[r2SCAN+rVV10 on rescaled r2SCAN geometries] tungsten carbide WC in P-6m2, No. 187, B interstitial defect (B_i), P_B2H6 = P_H2 = 1 bar, solid solution only, compounds not considered (remark: not checked against measurements; beyond the dilute limit, so only a formal value): log10 of the equilibrium concentration of dissolved B in atoms per host atom at 400 °C = -0.3, log10 of the equilibrium concentration of dissolved B in atoms per host atom at 800 °C = 1.6